Computed values

Formula	Symmetry	System	Functional	Result
ordered PtS₀.₇₅Se₁.₂₅	P3m1, #156	P3m1 site ordering, fraction of unlike pairs = 25%	optB88-vdW	density of states within about 0.4 eV of the Fermi level 0.195 states/eV per atom
Pt3CoNi8	Pmmm	-	PBEsol	density 13.21 g/cm³; mean distance to the nearest neighbour 2.538 Å; lattice constant a 3.598 Å; lattice constant b 3.599 Å; lattice constant c 10.81 Å; mean distance from the Pt site to its 12 nearest neighbours 2.546 Å
Sn₄C₃Ge	Amm2, #38	-	SCAN	volume 19.1 Å³ per atom
C40 TaSi₂	-	-2.25% biaxial (112̄0) strain at constant perpendicular cell length	PBE	density of states within about 0.2 eV of the Fermi level 0.310 states/eV per atom